Computed values

formula; space group; case; measured; functional; result
BN; Fmm2; sheet, 3 layers; -; HSE06@PBE; VBM depth below vacuum 6.51 eV
In; -; (111) slab, about 9 Å thick, with Sb for the outermost In; -; DFT-PBE; "average nearest-neighbor distance 3.070 Å; distance between the outermost atomic planes 6.281 Å; nearest-neighbor distance between a substituted site and the rest of the film 2.965 Å"
Ti; P6/mmm; (11-20)-oriented surface, 11.4 Å film; Ti (P63/mmc): work function 4.1 eV (approximate value, photoelectric threshold); DFT-PBEsol; work function φ 4.44 eV
ordered Si0.375Ge0.625; P-43m; -; -; GFN1-xTB (tight binding); "G_VRH 37.32 GPa; Young's modulus (Voigt–Reuss–Hill average) 95.84 GPa; enthalpy of mixing ΔH_mix with respect to pure Fd-3m silicon and Fd-3m germanium -46.22 meV/atom; Poisson's ratio ν_H in the Hill approximation 0.284; Vickers hardness (empirical model) 5.636 GPa; isotropic aggregate V_P 5.585 km/s"